DFT results

orthorhombic LiH2SI in Pmma
functional: r2SCAN+rVV10
average volume of lithium atoms by Bader partitioning: 4.0 Å^3
average volume of hydrogen atoms by Bader partitioning: 6.4 Å^3
average volume of sulfur atoms by Bader partitioning: 29.9 Å^3
average volume of iodine atoms by Bader partitioning: 50.8 Å^3

orthorhombic AlZnCsF6 in Imma
functional: r2SCAN
average volume of cesium atoms by Bader partitioning: 35.5 Å^3
average volume of zinc atoms by Bader partitioning: 8.5 Å^3
average volume of aluminum atoms by Bader partitioning: 3.0 Å^3
average volume of fluorine atoms by Bader partitioning: 13.8 Å^3

hexagonal MoSe2 in P-6m2
functional: HSE06
calculated band gap: 1.49 eV
experimental value: MoSe2 (2H, P63/mmc): band gap 1.1 eV (bulk, indirect)

orthorhombic OsY3O7 in C222_1
functional: r2SCAN
average volume of yttrium atoms by Bader partitioning: 12.3 Å^3
average volume of osmium atoms by Bader partitioning: 11.1 Å^3
average volume of oxygen atoms by Bader partitioning: 13.5 Å^3

Co5PtS8 in F-43m
functional: r2SCAN
Vzz(Pt): 0.00 ×10²¹ V/m²

Ba4CaMg5 in P4/mmm
functional: r2SCAN
unscreened Drude plasma energy: 3.58 eV
smallest principal Drude plasma energy ħω_p: 3.28 eV
lowest bulk plasmon energy: 8.45 eV
−ε1/ε2 at 633 nm: 0.20
solar absorptance αs (opaque): 39 %
daylight transmission at 10 nm thickness: 36 %

monoclinic OsAc2NaO6 in P2_1/c
functional: r2SCAN shifted to the HSE06 gap
index of refraction at 589 nm for light polarized 4° from the c-axis: 2.18
principal refractive index at 589 nm (42° from a): 2.20
refractive index at 589 nm for light polarized at 26° to b: 2.25

tetragonal Zn2RuZr3 in P4/mmm
functional: r2SCAN
remark: metallic, and in good metals electrons carry most of the heat
B/G: 2.33
longitudinal sound velocity vL: 5.23 km s⁻¹
transverse elastic wave velocity vt: 2.73 km s⁻¹
Debye velocity: 3.05 km s⁻¹
T_Debye: 347 K
theoretical minimum κL: 0.87 W m⁻¹ K⁻¹

monoclinic Mn2CeI8 in C2/m
functional: r2SCAN+U+rVV10
Curie–Weiss θ: -116 K

CsCdAsCl6 in P312
functional: r2SCAN+rVV10
calculated band gap: 3.83 eV

TlNCl in Immm
functional: r2SCAN+rVV10
average volume of thallium atoms by Bader partitioning: 33.6 Å^3
average volume of nitrogen atoms by Bader partitioning: 19.0 Å^3
average volume of chlorine atoms by Bader partitioning: 29.7 Å^3

tetragonal SnZrRh2 in I4/mmm
functional: r2SCAN
intraband plasma frequency: 2.76 eV
√⟨v_F²⟩: 3.98 ×10⁵ m/s
interconnect figure of merit ρλ: 28.8 ×10⁻¹⁶ Ω m²
smallest intraband plasma frequency: 1.98 eV
maximum Drude plasma frequency: 3.89 eV
ρλ product along the best axis: 17.4 ×10⁻¹⁶ Ω m²

langasite-type Ba3Co3TeO14P2
functional: HSE06
calculated direct band gap: 4.25 eV
calculated band gap including spin-orbit coupling: 4.21 eV

monoclinic VLiO2Cl2 in P2_1
functional: r2SCAN with spin–orbit coupling
r2SCAN Eg w/ SOC: 1.74 eV

monoclinic SmLa2K3S6 in C2/m
functional: r2SCAN+rVV10
b-axis hole mass mh,b: 1.1 mₑ
mh* along a: 1.1 mₑ
effective mass of holes along c*: 3.7 mₑ

orthorhombic Ni3Sc2Si4 in Cmce
functional: r2SCAN
intensity reflection coefficient at 450 nm: 45 %
intensity reflection coefficient at 550 nm: 48 %
intensity reflection coefficient at 633 nm: 52 %
intensity reflection coefficient at 650 nm: 52 %